DFT results

At the r2SCAN level, Ca3UO6 [P21/c] shows a mass density of 5.34 g/cm³, an E_compound − E_competing phases of 25 meV atom⁻¹ and an E_coh of 6.27 eV atom⁻¹. At the r2SCAN+rVV10 level, KLiSiF6 [F-43m] shows a mass density of 2.90 g/cm³, an E_compound − E_competing phases of 40 meV atom⁻¹ and an E_coh of 4.81 eV atom⁻¹. According to r2SCAN+D4, PSBr [P21/c] has a mass density of 2.95 g/cm³ and an E_compound − E_competing phases of 22 meV atom⁻¹. According to r2SCAN, Tb2Pd4AsP3 [P4mm] has a mass density of 8.91 g/cm³, an E_compound − E_competing phases of 55 meV atom⁻¹ and a density of states at the Fermi level of 0.26 per eV per atom.